First-principles data

[LDA] Ga3InP2As2 (space group Cm, No. 8): heat of formation = -0.32 eV/atom
[MACE-MPA-0 (machine-learned potential)] Cu3CoSc4 (space group Pmm2, No. 25): min. optical phonon freq. at Γ (imag. as negative) = 37.76 cm^-1
[HSE06] MoLi2NaO4 (space group I-4, No. 82): magnetization M = 0.12 μ_B/atom
[r2SCAN] OsMnBaO6 (space group P312, No. 149), -3% biaxial strain in the (0001) plane: atomic volume = 14.0 A^3/atom
[rev-vdW-DF2] Al8Pt2Rh3Ir3 (space group C2/m, No. 12) (remark: doubtful: it includes the strain energy of another functional's geometry): heat of formation = -0.94 eV/atom
[HSE06+D3(BJ)] ZrTe2 (space group P63mc, No. 186), +2.4% uniaxial strain along [11-20]: calculated electronic band gap = 0.00 eV
[HLE16] Pt3Ti2ZrSi3 (space group P3m1, No. 156), +1% biaxial strain in the (0001) plane: hole eff. mass (directional harmonic avg.) = 0.738 m0
[PET-OMat-S (machine-learned potential)] Ge4SnSe2Te3 (space group R-3m, No. 166): elastic stiffness coefficient c44 = 44.32 GPa, ν (Hill average) = 0.238, speed of sound (longitudinal, polycrystalline) = 3.716 km/s, polycrystalline transverse sound velocity = 2.178 km/s, Debye characteristic temperature from elastic data = 241.8 K
[vdW-DF-cx] InMo3O9 (space group P6mm, No. 183), +3.6% uniaxial strain along [0001], other dimensions held: density of states within about 0.4 eV of the Fermi energy = 0.321 states/eV per atom, spin polarization ratio near the Fermi energy = 10.33 %, highest spin moment of any atom = 0.148 μ_B
[PBEsol] MnAg2SiSe4 (space group I-4, No. 82): magnetization M = 0.00 μ_B/atom
[rev-vdW-DF2] Hg2STe (space group R3m, No. 160): density of states within about 0.2 eV of the Fermi energy = 0.098 states/eV per atom
[PBEsol] GaCuAgY (space group F-43m, No. 216) (remark: doubtful): polycrystalline transverse sound velocity = 1.038 km/s, Debye characteristic temperature from elastic data = 135.7 K
[r2SCAN] AuAgNa2Te2 (space group Pmmn, No. 59): atomic volume = 26.6 A^3/atom
[PBEsol] TiCdBaSe4 (space group P21/m, No. 11): hole eff. mass (directional harmonic avg.) = 0.920 m0
[PBEsol] Cd2ZnSSe2 (space group Cmc21), -2.4% uniaxial strain along [100]: me* = 0.09 m0
[GAM] VFeP2O8F2 (space group P-1, No. 2): magnetization M = 0.36 μ_B/atom
[r2SCAN] KRbC2O2 (space group Cmcm, No. 63), +3% uniaxial strain along [010]: ΔE vs. the undeformed cell = 3.478 meV per atom, uniaxial stress (tension positive) = 2.220 GPa
[r2SCAN] Al2NbZr3C2 (space group P-3m1, No. 164): density of states within about 0.4 eV of the Fermi energy = 0.366 states/eV per atom
[PBEsol] Zr8W (space group I4/mmm), -0.5% biaxial strain in the (001) plane: atomic volume = 21.1 A^3/atom
[SevenNet-l3i5+D3(BJ) (machine-learned potential)] TiGeO4 (space group I-4m2): Voigt–Reuss–Hill shear modulus = 60.16 GPa, isotropic Young's modulus in the Voigt–Reuss–Hill (VRH) scheme = 162.5 GPa, elastic stiffness coefficient c11 = 305.8 GPa, elastic stiffness coefficient c12 = 119.2 GPa, elastic stiffness coefficient c13 = 142.6 GPa, elastic stiffness coefficient c33 = 219.7 GPa
[r2SCAN] HgNaSe (space group C2/m, No. 12), -1% uniaxial strain along [001]: calculated electronic band gap = 1.50 eV
[HSE06] Pd3Te8 (space group R-3, No. 148): density of states within about 0.4 eV of the Fermi energy = 0.430 states/eV per atom
[r2SCAN] Mn3AsCl2Br (space group Pm, No. 6) (remark: doubtful: the result may owe much to the strain of another method's geometry): density of states within about 0.2 eV of the Fermi energy = 0.535 states/eV per atom, spin polarization ratio near the Fermi energy = -84.37 %
[PBEsol] Cu2Mo (space group I4/mmm, No. 139): polycrystalline transverse sound velocity = 2.688 km/s, Debye characteristic temperature from elastic data = 385.8 K
[PET-OMAD-S (machine-learned potential)] B5PN2Sb2 (space group I-4m2, No. 119): min. optical phonon freq. at Γ (imag. as negative) = 70.37 cm^-1
[HSE06] ScIn3S6 (space group R32), R32 order with 50% unlike pairs: ΔE relative to the R3 configuration = 1.821 meV per atom
[r2SCAN+D3(BJ)] Pt2SnSe6 (space group C2/m, No. 12), +1% uniaxial strain along [010], other dimensions held: ΔE vs. the undeformed cell = 1.018 meV per atom, uniaxial stress (tension positive) = 1.432 GPa
[HSE06] ScMgNO (space group Pbcm, No. 57), at 3 GPa: atomic volume = 12.1 A^3/atom
[CHGNet 0.3.0 (machine-learned potential)] Zn2AuSr2Sb3 (space group P63/mmc, No. 194), at 0.5 GPa: atomic volume = 28.1 A^3/atom
[PBEsol] V2Pt2S6TeSe (space group Cm): magnetization M = 0.17 μ_B/atom
[mBJ] chalcopyrite BeSiN2: calculated minimum direct band gap = 5.140 eV
[MACE-MPA-0 (machine-learned potential)] SnMnCl6 (space group P312, No. 149), on the lattice of MgSnCl6: Voigt–Reuss–Hill shear modulus = 15.43 GPa, isotropic Young's modulus in the Voigt–Reuss–Hill (VRH) scheme = 39.49 GPa, elastic stiffness coefficient c11 = 48.77 GPa, elastic stiffness coefficient c12 = 19.51 GPa, elastic stiffness coefficient c13 = 18.12 GPa, elastic stiffness coefficient c33 = 60.43 GPa